formula; symmetry; case; method; remark; result
Cd6ZnSe3Te4; #1; neutral interstitial Te (Te_i), 28-atom simulation cell; r²SCAN; -; maximum host-atom displacement 1.368 Å
(1 0 1) potassium manganese trichloride surface; #127; 8.1 Å slab; HSE06; not the ground state; E_vac − E_VBM 7.9 eV
molybdenum oxide tetrachloride; #79; -; rev-vdW-DF2; -; V/N 23 Å^3/atom
ZrTi6Sn4; #12; -; AM05; -; density of states within about 0.4 eV of the Fermi energy 1.068 states/eV per atom
Ru2IrCo; #187; -; PBEsol+DMFT; -; "highest long-lived on-site d-electron moment in the paramagnetic (PM) phase 0.503 μ_B; largest instantaneous d-shell moment m_inst 1.581 μ_B"
A15 niobium-three-tin; -; Ag at the Nb position (Ag_Nb), substituted fraction x = 1/24; r²SCAN; -; "unit-cell edge length a 5.302 Å; average of the 14 shortest interatomic distances from the doping site 3.120 Å; volume change per atom -0.103 %"
Hf5RuZn4; #123; Ti at the Hf position (Ti_Hf) (site 1 of 3), substituted fraction x = 1/20; r²SCAN; -; substitution energy E_sub 0.0 eV
Ta2VRh; #131; -; HSE12s; -; density of states within about 0.4 eV of the Fermi energy 0.562 states/eV per atom
Ag12InSn3; #123; neutral Ag vacancy (V_Ag) (site 2 of 5), 32-atom supercell, elemental reference states; HSE06; doubtful: it includes the strain energy of another functional's geometry; E_form 0.6 eV
Nb4AlC2As; P-6m2; (11-20) surface, 6.4 Å film; HSE12s; doubtful: it includes the strain energy of another functional's geometry; surface energy σ 2.6 J/m2
Hf2Mo2C3Si; #156; Fe at the Mo position (Fe_Mo) (site 3 of 4), 8.33% Fe substitution; r²SCAN; -; density of states within about 0.4 eV of the Fermi energy 0.385 states/eV per atom
Co3PtNi2; C2/m; (100) surface, 11.4 Å film; PBEsol; -; theoretical band gap Eg 0.0 eV